{"formula": "intermediate in the aqueous cleavage of the Ge-Si bond of Ge(SiH3)(OH)2-SiH3 (a cluster model of SiGe) by two HF", "case": "3 further explicit waters, etchant at 1 mol/L, its parts already together, direct path with no adduct; at this point: with the bond broken and a new group on the center", "xc": "ωB97M-V/SMD//B3LYP-D4", "IAO charge on the central Ge atom [e]": 1.38, "intrinsic atomic orbital (IAO) charge of the departing silicon [e]": -0.24, "Wiberg bond order of the new Ge–F bond": 0.61}
{"formula": "second transition state in the aqueous cleavage of the Ge-Si bond of Ge(OSiH3)2(SiH3)-SiH3 (a cluster model of SiGe under its native oxide) by water", "case": "3 further explicit waters, in pure water, direct path with no adduct; at this point: 2 H transfers", "xc": "ωB97M-V/SMD//B3LYP-D4", "IAO charge on the central Ge atom [e]": 1.30, "intrinsic atomic orbital (IAO) charge of the departing silicon [e]": -0.08}
{"formula": "fourth intermediate in the aqueous oxidation of the Ge-Sn bond of GeF3-SnH3 (a cluster model of GeSn) by peracetic acid", "case": "3 further explicit waters, etchant at 1 mol/L, multistep oxidation; at this point: with the bond broken and nothing in its place", "xc": "ωB97M-V/SMD//B3LYP-D4", "IAO charge on the central Ge atom [e]": 1.00, "intrinsic atomic orbital (IAO) charge of the departing tin [e]": 1.03}
{"formula": "the third transition state in the aqueous cleavage of the Ge-H bond of Ge(OH)3-H by F⁻", "case": "3 further explicit waters, etchant at 1 mol/L, associative path; at this point: 2 H transfers", "xc": "ωB97M-V/SMD//B3LYP-D4", "IAO charge on the central Ge atom [e]": 1.82, "intrinsic atomic orbital (IAO) charge of the departing hydrogen [e]": -0.48}
{"formula": "the fourth intermediate in the aqueous oxidation of the Ge-Si bond of Ge(OH)3-SiH3 (a cluster model of SiGe) by HO2⁻", "case": "3 further explicit waters, etchant at 1 mol/L, multistep oxidation; at this point: with the bond broken and nothing in its place", "xc": "ωB97M-V/SMD//B3LYP-D4", "IAO charge on the central Ge atom [e]": 0.80, "intrinsic atomic orbital (IAO) charge of the departing silicon [e]": 1.02}
{"formula": "third transition state in the aqueous oxidation of the Ge-S bond of GeH2(OH)-SGeH3 (a cluster model of GeS2) by Br2", "case": "3 further explicit waters, etchant at 1 mol/L, multistep oxidation; at this point: H transfer", "xc": "ωB97M-V/SMD//B3LYP-D4", "IAO charge on the central Ge atom [e]": 1.18, "intrinsic atomic orbital (IAO) charge of the departing sulfur [e]": -0.27}
{"formula": "second transition state in the aqueous cleavage of the Ge-Ge bond of Ge(GeH3)F2-GeH3 (a cluster model of germanium) by HF", "case": "3 further explicit waters, etchant at 1 mol/L, direct path with no adduct; at this point: 2 H transfers", "xc": "ωB97M-V/SMD//B3LYP-D4", "IAO charge on the central Ge atom [e]": 1.48, "intrinsic atomic orbital (IAO) charge of the departing germanium [e]": -0.35}
{"formula": "second intermediate in the aqueous cleavage of the Ge-Ge bond of GeH2(OH)-GeH3 (a cluster model of germanium) by F⁻", "case": "3 further explicit waters, etchant at 1 mol/L, associative path; at this point: with the bond broken and a new group on the center", "xc": "ωB97M-V/SMD//B3LYP-D4", "IAO charge on the central Ge atom [e]": 1.23, "intrinsic atomic orbital (IAO) charge of the departing germanium [e]": -0.37, "Wiberg bond order of the new Ge–F bond": 0.56}
{"formula": "fourth transition state in the aqueous oxidation of the Ge-Si bond of Ge(OSiH3)3-SiH3 (a cluster model of SiGe under its native oxide) by HO2⁻", "case": "3 further explicit waters, etchant at 1 mol/L, multistep oxidation; at this point: Ge-O forms and O-O breaks", "xc": "ωB97M-V/SMD//B3LYP-D4", "IAO charge on the central Ge atom [e]": 0.91, "intrinsic atomic orbital (IAO) charge of the departing silicon [e]": 1.02, "Ge-O Wiberg bond order (forming bond)": 0.27}
{"formula": "second intermediate in the aqueous oxidation of the Ge-Si bond of Ge(OSiH3)2(SiH3)-SiH3 (a cluster model of SiGe under its native oxide) by HO2⁻", "case": "3 further explicit waters, etchant at 1 mol/L, multistep oxidation; at this point: with the bond broken and nothing in its place", "xc": "ωB97M-V/SMD//B3LYP-D4", "IAO charge on the central Ge atom [e]": 0.42, "intrinsic atomic orbital (IAO) charge of the departing silicon [e]": 1.01}
{"formula": "intermediate in the aqueous oxidation of the Ge-Ge bond of Ge(GeH3)3-GeH3 (a cluster model of germanium) by HO2⁻", "case": "3 further explicit waters, etchant at 1 mol/L, multistep oxidation; at this point: with the bond broken and nothing in its place", "xc": "ωB97M-V/SMD//B3LYP-D4", "IAO charge on the central Ge atom [e]": -0.42, "intrinsic atomic orbital (IAO) charge of the departing germanium [e]": 0.80}
{"formula": "intermediate in the aqueous cleavage of the Ge-Si bond of Ge(SiH3)F2-SiH3 (a cluster model of SiGe) by water", "case": "3 further explicit waters, in pure water, direct path with no adduct; at this point: with the bond broken and a new group on the center", "xc": "ωB97M-V/SMD//B3LYP-D4", "IAO charge on the central Ge atom [e]": 1.42, "intrinsic atomic orbital (IAO) charge of the departing silicon [e]": -0.20, "Wiberg bond order of the new Ge–O bond": 0.81}